Simulation summary

With Stillinger-Weber (force field), we obtain for HgZn4Te5 [R3m] (+1.5% uniaxial strain along [1-100]) a volume of 29.5 Å³/atom. With r²SCAN, we obtain for Sr₂PdCu [R3m] a volume of 32.3 Å³/atom. Calculations on MoAs [P4/nmm] (on the lattice of MoSi) with GGA-PBEsol yield a density of states within about 0.2 eV of the Fermi level of 0.448 states/eV per atom, a mean Fermi velocity of 6.016 10⁵ m/s, a Drude plasma energy (mean over directions) of 6.267 eV, a Drude plasma energy (in the basal plane) of 6.515 eV, a Drude plasma energy (along c) of 5.739 eV and a resistivity times mean free path, ρλ (mean over directions) of 8.722 10⁻¹⁶ Ω m². With HSE06+D3(BJ), we obtain for Ca₃Sb₂S₄Te₂ [R-3m] (under biaxial strain of +0.75% in the (0001) plane) a lowest optical phonon at the zone centre (negative if imaginary) of 29.58 cm⁻¹.